We ran VASP (HSE06 single points, Freysoldt) on fourfold F beside Sr in HfO2 at Δμ(O) = −1.6 eV (remark: Fermi level 2 eV below the conduction edge) and found that its formation energy is 0.400 eV.